First-principles data

With PBE0-D3(BJ)//ωB97X-D3(BJ), we obtain for an intermediate of the gas-phase abstraction MoO2I2 + H → MoO2I + HI (doublet, with both the old and the new bonds) (remark: not checked against measurements) a ΔH(298 K) relative to separated reactants of -68.2 kJ mol⁻¹. Calculations on an intermediate of the gas-phase ligand exchange BCl3 + Al(N(CH3)2)3 → BCl2N(CH3)2 + Al(N(CH3)2)2Cl (singlet, with both the old and the new bonds) with PBE0-D3(BJ)//ωB97X-D3(BJ) (remark: not checked against measurements) yield a ΔH(298 K) relative to separated reactants of -172.1 kJ mol⁻¹.